## monoclinic NiW₂O₇ (space group Cc, monoclinic)
r²SCAN+U+rVV10 results
crystal density: 8.10 g/cm³